## Al2FeLa3O9 (P4/mmm)
LDA results
remark: doubtful
max. atomic spin moment ms: 2.030 μ_B

## CrCsP2Se7 (C2)
r2SCAN results
max. atomic spin moment ms: 2.985 μ_B

## LiMn3O6 (Cm)
r2SCAN results
max. atomic spin moment ms: 3.680 μ_B

## Mn13Y4B4 (Cmmm)
PBE results
max. atomic spin moment ms: 2.840 μ_B